{"compound": "amorphous InGaZnO_x (In/Ga/Zn molar ratio 1/4/1)", "system": "Ga atom (bonded to 4 O at 1.81 to 1.87 Å), defect-free, quenched sample 1", "method": "r²SCAN with semicore states", "remark": "such values missed their lab check; a learned potential made the glass", "nuclear quadrupole coupling constant C_Q of ⁷¹Ga [MHz]": 20.4}